Calculated properties

At the LDA level, C₁₀H₁₂N₂O₄ (space group P-1) (remark: doubtful: it includes the strain energy of another functional's geometry) shows a formation energy per atom of -0.5 eV/atom.
According to PBEsol, Rh₂Co₃ (space group Fmmm) has a formation energy per atom of 0.3 eV/atom.
At the PET-OMat-S (machine-learned potential) level, Hf4Fe3Co (space group Pmmm) shows a formation energy per atom of -0.4 eV/atom.
According to PBEsol, MgNiPI (space group Pmm2) has a formation energy per atom of -0.3 eV/atom.
At the SevenNet-0+D3(BJ) (machine-learned potential) level, C6HI2N3O6 (space group C2) shows a formation energy per atom of -0.1 eV/atom.
According to RPA@r²SCAN, Bi₂CN₂O₂ (space group P-3m1) has a formation energy per atom of -0.4 eV/atom.
At the PBEsol level, In₂Sc₃Ga₂N₇ (space group I4mm) shows a formation energy per atom of -0.8 eV/atom.
According to LDA, BeCdHgTe3 (space group P3m1) has a formation energy per atom of -0.2 eV/atom.
At the r2SCAN level, Mg₅RhCu (space group P4/mmm) shows a formation energy per atom of -0.1 eV/atom.
At the r2SCAN level, UPdPt₄ (space group F-43m) shows a formation energy per atom of -0.6 eV/atom.
According to LDA, W2RuAg (space group P4/mmm) has a formation energy per atom of 0.4 eV/atom.
According to r2SCAN, PtPdGeSi (space group Pm) has a formation energy per atom of -0.5 eV/atom.
According to r2SCAN, BeCdSnGeP4 (space group I-4) has a formation energy per atom of -0.2 eV/atom.
According to LAK, In₂AlN₂As (space group P3m1) (remark: doubtful: it includes the strain energy of another functional's geometry) has a formation energy per atom of -0.2 eV/atom.
According to HSE06, ordered Zr₀.₇₅Ti₀.₂₅Sb (space group P-6m2) (P-6m2 configuration, 0% heteroatomic pairs) (remark: doubtful: it includes the strain energy of another functional's geometry) has a formation energy per atom of -0.7 eV/atom.
At the PET-MAD-S 1.6 (machine-learned potential) level, BaLaPt (space group P4/nmm) shows a formation energy per atom of -0.8 eV/atom.
At the PBEsol level, PdAu₂Sn₄ (space group R-3m) shows a formation energy per atom of -0.3 eV/atom.
According to r²SCAN+rVV10, GeNS3 (space group R-3) has a formation energy per atom of 0.3 eV/atom.
At the HSE06 level, Li3AcAs2 (space group P-3m1) shows a formation energy per atom of -1.1 eV/atom.
At the r²SCAN+SOC level, ZrIrSn (space group P-62m) shows a formation energy per atom of -0.8 eV/atom.
At the r2SCAN level, Sr₂Pt₄Si₃ (space group I-4m2) shows a formation energy per atom of -0.9 eV/atom.
According to PET-OMat-S (machine-learned potential), HfCr₄Ga₃ (space group P4/mmm) has a formation energy per atom of 0.1 eV/atom.
At the r²SCAN+D3(BJ) level, ruthenium tetraphosphide (space group C222₁) shows a formation energy per atom of -0.5 eV/atom.
At the LDA level, ZrAuF₆ (space group Fm-3m) (remark: doubtful: it includes the strain energy of another functional's geometry) shows a formation energy per atom of -2.7 eV/atom.
At the r2SCAN level, BaLaSn₂O₆ (space group P4/mmm) shows a formation energy per atom of -2.5 eV/atom.
At the PET-MAD-S 1.6 (machine-learned potential) level, ordered Mg₀.₅Hg₀.₅S (space group P3m1) shows a formation energy per atom of -0.9 eV/atom.
At the HSE06 level, SrFe2Se6 (space group P-31m) (remark: doubtful: it includes the strain energy of another functional's geometry) shows a formation energy per atom of -0.4 eV/atom.
At the r2SCAN level, InGa₆N₄Sb₃ (space group Cm) shows a formation energy per atom of -0.1 eV/atom.
At the LAK level, KLaHf₂O₆ (space group Fm-3m) (remark: doubtful: it includes the strain energy of another functional's geometry) shows a formation energy per atom of -3.6 eV/atom.
At the HSE06 level, BaSr2ZnTe4 (space group P2/m) (remark: doubtful: it includes the strain energy of another functional's geometry) shows a formation energy per atom of -1.4 eV/atom.
At the MS2 level, AcInOTe₂ (space group P4/nmm) (remark: doubtful: it includes the strain energy of another functional's geometry) shows a formation energy per atom of -1.7 eV/atom.
According to HSE06+D3(BJ), GeSnS2Se2 (space group Cm) has a formation energy per atom of -0.4 eV/atom.